Calculated properties

matlockite-type ClOTb, conduction electrons | r²SCAN + SOC | Seebeck coefficient S at T = 300 K and doping concentration 1e+18 cm⁻³: -410 μV/K | Seebeck coefficient S at T = 300 K and doping concentration 1e+19 cm⁻³: -218 μV/K | Seebeck coefficient S at T = 300 K and doping concentration 1e+20 cm⁻³: -73 μV/K | Seebeck coefficient S at T = 300 K and doping concentration 1e+21 cm⁻³: -81 μV/K